According to DFT-HSE06, Cl on O's site in T-YTaO4 (I41/a) (remark: further charges may be stable) has a charge-state transition level (0/+) referenced to the VBM of 4.73 eV, a charge-state transition level (0/+) under the CBM of 1.33 eV, a charge-state transition level (−/0) referenced to the VBM of 4.75 eV and a charge-state transition level (−/0) under the CBM of 1.31 eV.

According to DFT-HSE06, interstitial H in K3Au3Sb2 (R-3m) (remark: further charges may be stable) has a charge-state transition level (−/+) referenced to the VBM of 1.11 eV and a charge-state transition level (−/+) under the CBM of 0.28 eV.

At the r2SCAN+rVV10 with HSE06 band edges level, I vacancy in BiI3 (P-31m) (remark: further charges may be stable) shows a charge-state transition level (−/+) referenced to the VBM of 1.63 eV and a charge-state transition level (−/+) under the CBM of 1.25 eV.

At the PBE0 level, the chlorine-zirconium pair (Cl_O–Zr_Al) in alpha-Al2O3 (#167) (remark: Cl_O–Zr_Al(-2) has rearranged away from the named sites; the host may rearrange around Cl_O–Zr_Al(-2); some electrons of Cl_O–Zr_Al(-3) may be the host's own) shows a charge-state transition level (3−/2−) referenced to the VBM of 8.47 eV.

At the DFT-HSE06 level, zirconium-site niobium (Nb_Zr) in Ti2ZrPb3O9 (#8) shows a charge-state transition level (0/+) referenced to the VBM of 2.96 eV and a charge-state transition level (0/+) under the CBM of 0.42 eV.

According to PBE0, the oxygen-hydrogen pair (O_N–H_i) in wurtzite AlN (#186) (remark: at or just beyond a band edge in HSE06) has a charge-state transition level (2−/0) referenced to the VBM of 6.03 eV and a charge-state transition level (2−/0) under the CBM of 0.29 eV.

At the DFT-HSE06 level, F on O's site in Ta2O3(TeO3)2 (P21/c) (site 4e at 0.28 0.07 0.91) (remark: further charges may be stable) shows a charge-state transition level (−/+) referenced to the VBM of 3.75 eV and a charge-state transition level (−/+) under the CBM of 0.93 eV.

According to r2SCAN with HSE06 band edges, calcium-site promethium (Pm_Ca) in V4Bi6CaO20 (#2) (remark: further charges may be stable; 4f levels left out) has a charge-state transition level (0/+) referenced to the VBM of 3.18 eV and a charge-state transition level (0/+) under the CBM of 0.80 eV.

According to r2SCAN+rVV10 with HSE06 band edges, a cadmium monovacancy (V_Cd) in InCd2AgS4 (#121) (remark: further charges may be stable) has a charge-state transition level (2−/−) referenced to the VBM of 0.93 eV and a charge-state transition level (2−/−) under the CBM of 0.83 eV.

At the PBE0 level, the boron-hafnium pair (B_Si–Hf_Si) in β-Si3N4 (#176) (remark: some electrons of B_Si–Hf_Si(-2) may be the host's own; some electrons of B_Si–Hf_Si(-3) may be the host's own) shows a charge-state transition level (3−/2−) referenced to the VBM of 5.84 eV.

At the r2SCAN with HSE06 band edges level, selenium-site arsenic (As_Se) in wurtzite BeSe (remark: further charges may be stable) shows a charge-state transition level (−/0) referenced to the VBM of 1.04 eV and a charge-state transition level (−/0) under the CBM of 3.09 eV.

According to r2SCAN with HSE06 band edges, the silver self-interstitial (Ag_i) in Ag10Si3S11 (#2) has a charge-state transition level (0/+) referenced to the VBM of 1.99 eV and a charge-state transition level (0/+) under the CBM of 0.02 eV.